Crystal  Symmetry  Case  Method  Remark  Result
vapor-phase conversion of TiHF3 and AlH3 into TiH2F2 and AlH2F by exchange of ligands  -  -  PW6B95-D3(BJ) on a saddle from the learned potential OrbMol-v2  not checked against measurements; DFT didn't confirm this saddle  electronic energy of the transition state for step 2 of 2 on the singlet pathway relative to the separated reactants -104.8 kJ/mol
OOH on the (111) face of iridium precovered by N,N′-dimethylacetamidinate at 2.5 per nm²  -  1.61 nm² cell, Me-amd: N,N'-dimethylacetamidinate  rev-vdW-DF2  an adsorbed state may be short-lived  q_ads (Bader) -0.53 e; adsorption-induced work function change 0.17 eV; highest harmonic wavenumber of the adsorbate 3073 cm-1
amorphous In-Zn oxide (In:Zn = 1:3)  -  O atom (bonded to 2 In and 3 Zn; to 1 In and 3 Zn without the defect; 3.27 Å from the defect) at an O vacancy (charge +2; the missing O was bonded to 1 In and 2 Zn; nearest metals Zn at 2.2 Å, In at 2.2 Å, Zn at 2.2 Å, Zn at 2.5 Å and Zn at 2.8 Å)  HSE06 on r²SCAN geometries  such values missed their lab check; a learned potential made the glass; the sign means little, as η is near 1  C_Q(¹⁷O) -2.20 MHz
a-GaZnO (Ga:Zn = 1:1)  -  Ga atom (bonded to 5 O; 3.71 Å from the defect) at an O vacancy (charge +2; the missing O was bonded to 2 Ga and 1 Zn; nearest metals Zn at 2.1 Å, Ga at 2.1 Å, Ga at 2.5 Å, Ga at 3.1 Å and Ga at 3.7 Å)  HSE06 on r²SCAN geometries  such values missed their lab check; a learned potential made the glass; includes a lasting rearrangement of the glass  ⁷¹Ga quadrupolar coupling constant C_Q -8.0 MHz
rhombohedral aluminum fluoride  -  Ag interstitial (Ag_{i})  HSE  -  d_min(Ag–F), q = +2 2.03 Å; d_min(Ag–F), q = +1 2.24 Å
hydroxylated monoclinic HfO2(-111), with 2.3 terminal OH and 2.3 bridging OH per nm²  -  surface Hf atom (bonded to 6 O, and to O of the adsorbate; 1.5 Å below the adsorbate-free surface's top heavy atom) beside the adsorbed product of the step O-MoCl4* + H2O → O-MoCl3(OH)* + HCl (earlier: MoCl5 binds at O-H and loses Cl as HCl), coverage 0.76 per nm²  r²SCAN ΔSCF on r²SCAN+rVV10 geometries  its lab check passed, but had no case like this; the product may have lower forms; less sure for a transition metal in a compound  hafnium 4f7/2 core-electron binding energy shift (ΔCEBE) from the same level in the substrate 0.30 eV; ΔBE_initial(Hf 4f7/2) vs. substrate peak 0.18 eV; screening component of the substrate-referenced hafnium 4f7/2 binding-energy shift 0.12 eV
zircon-type hafnium silicate  -  La-Y pair (LaHf–YHf), in its lowest form at each charge  DD-r²SCAN  not checked against measurements  relaxation volume at charge -1, Fermi level at the top of the valence band 26.5 Å³; ΔV_rel (q = -1, EF = EC) 22.6 Å³
lutetium-doped Hf0.5Zr0.5O2 in the polar Pca2_1 phase, Lu on 6.25% of cation sites with compensating V_O on 1.56% of O sites  -  (111) film at +2% biaxial strain, one quasi-random Hf15Zr15Lu2O63 cell, uniform polarization reversal with oxygen crossing the cation planes, through Pbcm  r²SCAN  not checked against measurements  polarization switching barrier 173.8 meV per formula unit; energy difference between the reversed and initial states at fixed dopant positions -3.4 meV per formula unit; half of the polarisation reversal 2P_s along the c-axis 71.2 μC/cm2
cobalt aluminide  Pm-3m  randomly placed interstitial O atoms, 11.8 per 100 lattice sites, begun with parallel moments  LDA on PBEsol geometries  the interstitials may not be on their most stable site; not fully relaxed  mean absolute value of the on-site magnetic moments mi 0.01 Bohr magnetons; largest local magnetic moment magnitude 0.61 Bohr magnetons
an N vacancy near the interface of Si3N4 on Si(111)  -  2.4 Å into the amorphous Si3N4 from interface 1, at a site bonded to 3 Si, Fermi level at the VBM of Si, against N2 molecules  r²SCAN  one site in one model; not checked against measurements  formation energy, charge state +1 2.18 eV; formation energy, charge state 0 4.31 eV
diamond-cubic germanium  Fd-3m  B-Sb pair (BGe–SbGe), in its lowest form at each charge  r²SCAN  -  lowest eigenvalue of the elastic dipole tensor in charge state 0 (positive for lattice expansion) -5.2 eV; intermediate eigenvalue of the elastic dipole tensor in charge state 0 (positive for lattice expansion) -5.2 eV; largest principal value of the elastic dipole tensor in charge state 0 (positive for lattice expansion) -4.0 eV
OH-terminated α-cristobalite SiO2(101) with 4.9 single Si-OH groups per nm²  -  band of the O-H stretch of weakly hydrogen-bonded OH bonded to Si (the higher in wavenumber of 2 such; one mode per cell) at the reacting site before the step Hf-O-H* + TiCl4 → Hf-O-TiCl3* + HCl (earlier: HfCl4 binds at O-H and loses Cl as HCl, then H2O replaces the grafted group's Cl with OH, releasing HCl (three times)), 1.6 nm² cell  r²SCAN+rVV10  such values missed their lab check in r2SCAN+rVV10  vibrational frequency in the harmonic approximation 3777 cm-1; harmonic frequency of the deuterated isotopologue (D replacing H) 2751 cm-1